Calculated properties

crystal; symmetry; theory; atomic volume [Å³/atom]
indium tin oxide In₃SnO₆; #148; r2SCAN+rVV10; 13.7
InNOZn; #29; r2SCAN; 13.7
Bi4Te; P-3m1; r2SCAN+rVV10; 34.7
orthorhombic ZnSnN2; Pna21; r2SCAN+rVV10; 13.4
copper platinum titanium oxide CuPt₂TiO₇; #2; HSE06; 10.7
BaCrO₆SrW; #216; r2SCAN; 12.4
silver indium oxide Ag₃In₂O₄; #164; r2SCAN; 15.2
RbKFe2Si2O8; P21; r2SCAN+U+rVV10; 15.1